Task: estimate the ωB97M-V//ωB97X-D3(BJ) result for the gas-phase ion-pair formation e⁻ + BMe2(NH2) → BMe(NH2)⁺ + CH3⁻ + e⁻ (remark: not checked against measurements).
Answer: thermochemical threshold energy at 0 K 10.38 eV

Task: estimate the r2SCAN ΔSCF on r2SCAN+rVV10 geometries result for a C atom (bonded to 2 H, C and Al, and to Ti of the surface) of intact adsorbed AlEt3 on bare C54-TiSi2(001) (coverage 0.64 per nm²) (remark: its lab check passed, but had no case like this; the thin slab distorts; the surface is metastable, as it has a lower form).
Answer: core-level C 1s binding energy (from the Fermi level, calibrated to one measured line) 284.07 eV

Task: estimate the r2SCAN+rVV10 result for Pca2₁ HfO₂ with 6.25% Ce on the cation sites ((111) thin film, in-plane biaxial strain 0%, one Hf₃₀Ce₂O₆₄ quasirandom supercell, homogeneous ferroelectric switching along the Pbcm path in which O²⁻ penetrates the cation planes).
Answer: mean travel of the anions relative to the cations 0.710 Å and effective charge of an anion over its travel -2.05 e

Task: estimate the r2SCAN+rVV10 result for the band of the wag of AsH2 bonded to Si (one mode per cell) at the reacting site after the step AsH3(g) → AsH2* + H* (at two bonded surface atoms (bare Si and bare Si)) on otherwise H-covered Si(110) (1.3 nm² cell) (remark: not checked against measurements; this method's intensities are noisy on Si and Ge, and weak ones by twofold or more; the product may have lower forms).
Answer: infrared intensity (per cell, field normal to the surface) 4.1 km/mol

Task: estimate the PBE0-D3(BJ)//ωB97X-D3(BJ) result for the gas-phase dissociative ionization e⁻ + BCl(OEt) → BCl⁺ + OEt + 2 e⁻ (remark: not checked against measurements; a structure keeps a stray imaginary mode).
Answer: thermochemical threshold energy at 0 K 13.97 eV

Task: estimate the r2SCAN-D4//ωB97X-D3(BJ) result for the gas-phase ion-pair formation e⁻ + HfCp(OH)2 → HfCp(OH)⁺ + OH⁻ + e⁻ (remark: not checked against measurements).
Answer: thermochemical threshold energy at 0 K 9.93 eV

Q: What does ωB97M-V//r2SCAN+rVV10 give for RuCp2 adsorbed on α-cristobalite SiO2(101) with 4.9 Si-CH3 per nm² (molecular adsorption, coverage 0.61 nm⁻²) (remark: not checked against measurements)?
A: The adsorption energy (negative if bound) is -0.65 eV.

Q: What does harmonic transition-state theory on rev-vdW-DF2 give for the reaction Co(iPr-amd)2* + H* → Co(iPr-amd)* + HiPr-amd* on Co(0001) (HiPr-amd: N,N'-diisopropylacetamidine, iPr-amd: N,N'-diisopropylacetamidinate) (remark: this method missed its lab check on barriers; the saddle is only one stage's, and another may be higher; the barrier may be far too high, as the path may not begin at the reactant's lowest pose; DFT didn't follow the whole path)?
A: The log10 of the forward rate constant in s⁻¹ (200 °C, per site at unit coverages) is -12.3, the log10 of the forward rate constant in s⁻¹ (300 °C, per site at unit coverages) is -8.3, the log10 of the forward rate constant in s⁻¹ (400 °C, per site at unit coverages) is -5.4 and the log10 of the backward rate constant in s⁻¹ (300 °C, per site at unit coverages) is -8.4.